Computed values

formula  symmetry  case  method  remark  result
SrCuAsF  P4/nmm  under +1.12% shear between [100] and [001]  HSEsol  -  N(E) within ~0.2 eV of E_F 0.285 states/eV per atom; E_strain 0.289 meV atom⁻¹; shear stress 0.481 GPa
Al6PAs3Sb2  P-4m2  -  r2SCAN+D3(BJ)  doubtful: it includes the strain energy of another functional's geometry  formation enthalpy -0.4 eV/atom
scandium molybdenum boride ScMo2B4  Immm  -  HSE06  -  minimum optical phonon frequency ω_min at the Γ point (imaginary modes negative) 205.7 cm⁻¹
cesium silver iodide Cs2AgI  R3m  -  MACE-MPA-0 (machine-learned potential)  -  bulk modulus K 7 GPa
AgMg4Zn intermetallic  Cmmm  -  PBEsol  -  V/N 19 Å³/atom
SrPbF6  R-3  -  r²SCAN  without LO-TO splitting  highest optical phonon frequency at Γ 546 cm⁻¹
Cs2CaI4  I4/mmm  +1.6% biaxial strain in the (001) plane  PET-MAD-S 1.6 (machine-learned potential)  -  E_strain 2.189 meV atom⁻¹; average in-plane stress (σ_xx + σ_yy)/2 (tensile > 0) 0.406 GPa
La2NiAg intermetallic  P4/mmm  -  r²SCAN  -  N(E) within ~0.2 eV of E_F 1.032 states/eV per atom; average band velocity magnitude at E_F 3.849 10⁵ m/s; isotropically averaged Drude plasma energy 4.820 eV; in-plane Drude plasma frequency 4.884 eV; Drude plasma frequency for light polarized along c 4.691 eV; mean ρ_0 × λ over crystal directions 10.06 10⁻¹⁶ Ω m²